Crystal; Symmetry; System; Method; Energy of the cheapest swap of As and Ge [eV]
HgZnGe2As4; I-4; elements: As and Ge; DFT-r2SCAN; 1.09